First-principles data

Task: estimate the RPBE on rescaled PBEsol geometries result for the solute Mo on the (111) surface of Rh (Fm-3m) (unreconstructed, with the B step (close-packed, with a triangular microfacet), on the vicinal (332) surface with terraces 12.3 Å wide, one Mo per 8.0 Å of step, with Mo as an adatom on the terrace, in an hcp hollow).
Answer: magnetic moment of Mo 0.0 μB